Calculated properties

We ran r²SCAN on LaYV₂O₈ (I-4m2) and found that its density is 4.44 g/cm³, its energy above competing phases is 18 meV/atom and its cohesive energy is 6.62 eV/atom. When La₃MnPO₃Te (P4/nmm) is calculated with HSE, the density is 6.06 g/cm³. When Ti3Ru3Ge2Si (P-62m) is calculated with r²SCAN, the density is 7.85 g/cm³, the cohesive energy is 5.83 eV/atom and the states at Fermi level is 0.625 per eV per atom. When La₄CoO₈ (Cmmm) is calculated with r2SCAN+U, the density is 6.88 g/cm³ and the energy above competing phases is 65 meV/atom. We ran r2SCAN+rVV10 on CdCN2 (R-3m) and found that its density is 4.85 g/cm³, its energy above competing phases is -27 meV/atom and its cohesive energy is 4.71 eV/atom. When MgTiN₂ (Pnma) is calculated with GGA-PBE, the density is 3.57 g/cm³, the energy above competing phases is 23 meV/atom and the cohesive energy is 5.62 eV/atom. When Li3LaCrN3 (R-3) is calculated with r²SCAN, the density is 4.70 g/cm³, the energy above competing phases is 35 meV/atom and the cohesive energy is 4.20 eV/atom. We ran GGA-PBE on Cs2Pd (Pnma) and found that its density is 4.44 g/cm³ and its cohesive energy is 1.65 eV/atom. We ran r²SCAN on Zr₃Pt₂CuAl₃ (P-62m) and found that its density is 8.58 g/cm³, its energy above competing phases is 30 meV/atom, its cohesive energy is 5.68 eV/atom and its states at Fermi level is 0.49 per eV per atom. When PbGe2F10 (P-1) is calculated with r²SCAN, the density is 5.35 g/cm³, the energy above competing phases is 4 meV/atom and the cohesive energy is 4.11 eV/atom. When Cs₂CoI₄ (Pnma) is calculated with r²SCAN, the density is 4.19 g/cm³, the energy above competing phases is -17 meV/atom and the cohesive energy is 2.78 eV/atom. When YBiO₂Br₂ (P4/nmm) is calculated with r2SCAN+rVV10, the density is 6.61 g/cm³, the energy above competing phases is 3 meV/atom and the cohesive energy is 4.87 eV/atom. When KInSn₂ (P2₁2₁2₁) is calculated with r²SCAN, the density is 5.06 g/cm³, the energy above competing phases is -2 meV/atom and the cohesive energy is 2.70 eV/atom. When cubic perovskite RbGeBr₃ is calculated with r2SCAN+rVV10, the density is 4.07 g/cm³, the energy above competing phases is 26 meV/atom and the cohesive energy is 3.03 eV/atom. When In₂HfI₆ (P2₁/c) is calculated with r2SCAN+rVV10, the density is 5.55 g/cm³, the energy above competing phases is -22 meV/atom and the cohesive energy is 3.12 eV/atom. When Sc₂Nb₃Si₄ (P2₁/c) is calculated with r²SCAN, the density is 5.28 g/cm³, the energy above competing phases is -83 meV/atom, the cohesive energy is 5.98 eV/atom and the states at Fermi level is 0.42 per eV per atom. We ran r2SCAN+rVV10 on Cs₂Se₅ (P2₁2₁2₁) (no spin) and found that its density is 4.36 g/cm³ and its cohesive energy is 2.86 eV/atom. When AgNbF6 (R-3) is calculated with r²SCAN, the density is 4.06 g/cm³ and the cohesive energy is 4.68 eV/atom. When GdBi₆Te₂ (P-3m1) is calculated with r²SCAN, the density is 8.53 g/cm³, the energy above competing phases is 33 meV/atom, the cohesive energy is 2.93 eV/atom and the states at Fermi level is 0.30 per eV per atom. When PrPt₃B (P4mm) is calculated with GGA-PBE, the density is 14.52 g/cm³, the energy above competing phases is -22 meV/atom and the states at Fermi level is 0.13 per eV per atom. When Sc₄CoGe (P4/mcc) is calculated with r²SCAN, the density is 4.29 g/cm³, the energy above competing phases is 91 meV/atom, the cohesive energy is 4.54 eV/atom and the states at Fermi level is 0.39 per eV per atom. We ran GGA-PBE on BeZrN₂ (Cm) and found that its density is 4.82 g/cm³ and its cohesive energy is 6.30 eV/atom. When LaPt₄B₄ (P4₂/n) is calculated with GGA-PBE, the density is 12.68 g/cm³, the energy above competing phases is 76 meV/atom, the cohesive energy is 6.20 eV/atom and the states at Fermi level is 0.28 per eV per atom. We ran r²SCAN on Sc2Rh5AuB2 (P4/mmm) and found that its density is 9.69 g/cm³, its energy above competing phases is 62 meV/atom, its cohesive energy is 5.80 eV/atom and its states at Fermi level is 0.05 per eV per atom.